{"formula": "titanium nitride", "case": "(001)-oriented surface, 4.3 Å thick film", "xc": "AM05", "work function [eV]": 2.42, "measured": "TiN (Fm-3m): work function 4.5 eV"}
{"formula": "BaCo2As2O8", "sg": "#148", "xc": "DFT (PBE)", "lattice constant a [Å]": 5.004, "lattice constant c [Å]": 24.50, "density [g/cm³]": 4.998, "mean distance to the nearest neighbour [Å]": 1.877, "mean distance from As to its 4 nearest neighbours [Å]": 1.736, "measured": "a = 5, c = 23.25 Å (4.2 K)"}
{"formula": "MnGaGe", "sg": "#129", "xc": "DFT (PBE)", "remark": "doubtful", "spin polarisation near the Fermi level [%]": -26.41}
{"formula": "zinc-blende GaAs", "sg": "F-43m", "case": "(110) surface, 8.0 Å film", "xc": "HSE06@PBE", "ionization potential [eV]": 5.31, "measured": "ionisation energy 5.56 eV (single crystal, (110) face, cleaved surface, photoelectric yield)"}